First-principles data

compound  space group  case  theory  remark  result
AlRu  #221  randomly placed Hf atoms on Al sites, 24% of Al sites, equivalent to 11.8 per 100 total lattice sites  PBEsol  -  typical distance from Hf to the nearest Hf 3.14 Å; typical distance from Hf to the nearest Al 2.99 Å; typical distance from Hf to the nearest Ru 2.63 Å; typical distance from Al to the nearest Al 2.99 Å; typical distance from Al to the nearest Ru 2.58 Å; typical distance from Ru to the nearest Ru 2.94 Å
Si  -  pair made of a carbon interstitial defect and substitutional platinum (C<sub>i</sub>–Pt<sub>Si</sub>), total magnetization (μB): 1 for q = +1, 0 for q = 0, metastable minimum for q = +1  r²SCAN + one-dimensional multiphonon theory with HSE06 coupling  the same atoms are lower as another defect; the spin is unsure; such values missed their lab check badly, and real capture can be far faster  direct multiphonon capture cross-section at 300 K (hole capture at charge 0) 6.2e-15 cm²
bixbyite O<sub>3</sub>Y<sub>2</sub>  -  substitutional nickel impurity at the yttrium site (NiY), at the Y site with 6 O neighbors (average distance 2.28 Å), spin moment 2 μB in the -1 charge state and 1 μB in the -2 charge state, with the -2 charge state in a metastable structure  DD-r²SCAN  -  mass-weighted displacement ΔQ between the charge states (-1/-2) 8.30 amu^½ Å; largest displacement of an atom between the charge states (-1/-2) 0.97 Å
bare Ru(0001) surface  -  band of the up-and-down vibration of H bonded to three Ru (one mode per cell) at the reacting site before the step C5H5* + H* → CpH (earlier: CpH dissociates at a bond to H), lateral cell size 1.0 nm²  r²SCAN+rVV10  such values missed their lab check in r2SCAN+rVV10  harmonic wavenumber 1163 cm-1; harmonic wavenumber with D in place of H 826 cm-1